At the DFT (PBEsol) level, the Ti2IrCo2Al (010) surface [Amm2] (7.5 Å thick film) shows a mean NN distance of 2.424 Å, a film thickness measured between the outermost atomic centers of 6.118 Å and a shortest nearest-neighbor distance of 2.341 Å.
At the r2SCAN meta-GGA level, a neutral v(O) center (3-fold site) in YInV2O8 [I-4] (cell size N_atoms = 24) shows an avg. 1NN radial relaxation around the defect (+ outward, − inward) of 0.021 Å and a displacement d_max of the most displaced host atom of 0.460 Å.
According to SevenNet-l3i5 (machine-learned potential), the ε-AuSn2 (100) surface (10.4 Å thick film) has a surface energy of 0.3 J/m^2.
According to HSE06@PBE, the InAlGa2P4 (010) surface [Cm] (4.0 Å thick film) has an ionization potential of 6.2 eV.